First-principles data

According to PBEsol on HSE06 geometries, a La atom occupying a Hf lattice site complexed with a F atom occupying an O lattice site in monoclinic HfO2 (charge -1, spin 1/2, on the O site with 3 Hf at a mean 2.08 Å, about C1 symmetry, nucleus: Hf with 6 O at 2.07 to 2.28 Å and 1 F at 2.12 Å, with the most spin) (remark: hardly checked against measurements for such a metal; this charge is never the stable one; the orbital term is left out, and may be large; the isotropic part lacks core polarization) has a ¹⁷⁷Hf isotropic hyperfine parameter a_iso of 10.5 MHz and a ¹⁷⁷Hf dipolar HFC A_dip (A∥ = A_iso + 2A_dip) of 6.72 MHz.